First-principles data

Compound, Symmetry, Case, Method, Remark, Result
SrCo2Sb2, I4/mmm, "(101) surface, 4.0 Å film", r2SCAN, doubtful, magnetic moment 0.80 μB per atom
HfZrIr4Zn2, P4/mmm, "neutral Zr vacancy, 32-atom cell", HSE06, -, density of states within about 0.4 eV of the Fermi energy 0.245 states/eV per atom